DFT results

compound, symmetry, theory, remark, ΔE_f [eV per atom]
ZrTaTi2, Fm-3m, HSE06, doubtful: it includes the strain energy of another functional's geometry, 0.22
Rb2AgIrCl6, P-3m1, r²SCAN, -, -1.35
NbCd3, Pm-3m, r²SCAN, -, 0.11
ZrSn2Se6, C2/m, LDA, -, -0.62